ZrGeTe₄ [Cmc2₁] | rev-vdW-DF2 | magnetic moment 0.00 μB/atom
HfNF [P2₁/c], temperature: 300, mass of: Hf, mass: 91.2 | Boltzmann equation in the hybrid HSE06, with Hf's mass set to 91.2 | mean lattice thermal conductivity at 300 K by the Boltzmann equation in HSE06, with one element's mass changed 4.75 W/(m K) | lattice thermal conductivity in its best direction at 300 K by the Boltzmann equation in HSE06, with one element's mass changed 6.30 W/(m K) | lattice thermal conductivity in its worst direction at 300 K by the Boltzmann equation in HSE06, with one element's mass changed 2.83 W/(m K) | ratio of the best direction's lattice thermal conductivity to the worst's at 300 K by the Boltzmann equation in HSE06, with one element's mass changed 2.23 | mean lattice thermal conductivity with one isotope of each element at 300 K by the Boltzmann equation in HSE06, with one element's mass changed 4.76 W/(m K) | mean width of the phonons, as a share of their frequency, at 300 K by the Boltzmann equation in HSE06, with one element's mass changed 3.62 %